DFT results

r2SCAN+U+rVV10 gives Cl6 In1 V2 (P-31m, trigonal) a ΔHf of -1.42 eV/atom.

r2SCAN meta-GGA gives La2AlSi (Pmc21) a plasma energy of 2.00 eV, a vF,rms of 3.06 ×10⁵ m/s, a bulk resistivity × electron mean free path of 39.7 ×10⁻¹⁶ Ω m², an ωp,min of 1.19 eV, a maximum Drude plasma frequency of 2.85 eV and a ρλ along the most favorable axis of 22.4 ×10⁻¹⁶ Ω m².

r2SCAN+rVV10 gives Br1 I3 Rb2 Sn1 (Immm, orthorhombic) a ΔHf of -1.25 eV/atom.

r2SCAN meta-GGA gives Li1 Mg1 O4 Pt1 (Imma, orthorhombic) an atomic volume of 11.0 Å³ per atom.

r2SCAN meta-GGA predicts that alpha-Ca2P2O7 has a hull distance of 6 meV per atom, a cohesive energy Ec of 5.80 eV/atom and a ρ of 2.95 g/cm^3. In the lab, it shows a density of 2.947 g/cm³ (α, 295.65 K).

r2SCAN+U gives Bi1 In1 Mn1 O6 (P-31c, trigonal) an absolute value of the nuclear quadrupole coupling constant of manganese of 1.28 MHz, a highest Mn NQR frequency of 0.379 MHz, a main component Vzz of the EFG tensor at In of 0.098 ×10²¹ V/m², an electric field gradient asymmetry η at the indium nucleus of 0.34, an absolute value of the nuclear quadrupole coupling constant of indium of 1.83 MHz and a highest In NQR frequency of 0.301 MHz.

r2SCAN meta-GGA predicts that Nb3 Se2 Ta1 (C2/m, monoclinic) has a 46 component of the elastic stiffness tensor in Voigt notation of -5.5 GPa.

r2SCAN meta-GGA predicts that Ag1 In1 Y1 Zn1 (F-43m, cubic) has an ε2^inter(0.5 eV) of 3.6, an ε2^inter(0.75 eV) of 6.0, an ε2^inter(1 eV) of 8.3, an ε2^inter(1.25 eV) of 15, an ε2^inter(1.5 eV) of 35 and an ε2^inter(2 eV) of 27.